1. Si–N bond rupture upon H<sub>3</sub>PO<sub>4</sub> attack on the silicon nitride model compound Si(OH)<sub>3</sub>-NHSiF<sub>3</sub> in aqueous media, associative pathway, 3 additional explicit waters, etchant concentration 1 mol/L: ωB97M-V/C-PCM//B3LYP-D4 (remark: this method missed its lab check) Gibbs free energy change for forming the third intermediate (adduct) from the isolated reactants at 25 °C 63.5 kJ/mol, Gibbs energy of the fourth transition state relative to the separated reactants (Si-N breaks and 2 H transfers, 25 °C) 65.3 kJ/mol, ΔG<sub>PC</sub> relative to isolated reactants (T = 25 °C) -13.7 kJ/mol
2. Si nitride Si-N bond cleavage by F⁻ (Si(OH)F<sub>2</sub>-NHSiH<sub>3</sub> cluster, water as solvent), associative pathway, 3 additional explicit waters, etchant concentration 1 mol/L: DLPNO-CCSD(T)/CBS//B3LYP-D4 plus ωB97M-V/SMD solvation (remark: this method missed its lab check) Gibbs free energy change for forming the third intermediate (adduct) from the isolated reactants at 25 °C -3.6 kJ/mol, ΔG‡ of TS4 (Si–N bond scission) measured from the separated reactants at 25 °C 6.5 kJ/mol, ΔG<sub>PC</sub> relative to isolated reactants (T = 25 °C) -31.4 kJ/mol
3. aqueous cleavage of the Si-O bond of SiF3-OB(OH)3⁻ (a cluster model of borosilicate glass) by acid hydrolysis with H3O⁺, associative pathway, 3 additional explicit waters, etchant concentration 1 mol/L: ωB97M-V/C-PCM//B3LYP-D4 (remark: this method missed its lab check) Gibbs free energy change for forming the third intermediate (adduct) from the isolated reactants at 25 °C -14.1 kJ/mol, ΔG‡ of TS4 (Si–O bond scission) measured from the separated reactants at 25 °C 0.2 kJ/mol, ΔG<sub>PC</sub> relative to isolated reactants (T = 25 °C) -7.8 kJ/mol
4. scission by HF(aq) with CH3COOH(aq) of the Si–N bond in the SiF<sub>3</sub>-NHSiH<sub>3</sub> cluster model of SiN_x, 3 more waters included explicitly, 1 mol dm⁻³ etchant with its components already associated, proceeds associatively: r2SCAN-D4/SMD//B3LYP-D4 (remark: this method missed its lab check) Gibbs free energy change for forming the third intermediate (adduct) from the isolated reactants at 25 °C -55.0 kJ/mol, G(TS4) − G(separated reactants) for Si–N cleavage with H transfer at 25 °C -18.1 kJ/mol, ΔG<sub>PC</sub> relative to isolated reactants (T = 25 °C) -65.8 kJ/mol